[mBEEF] Bi4Al3GaO12 (P2) (remark: doubtful: it includes the strain energy of another functional's geometry): energy relative to the composition-weighted average of BiGaO₃ and BiAlO₃ in their Pcca forms = 1.450 meV atom⁻¹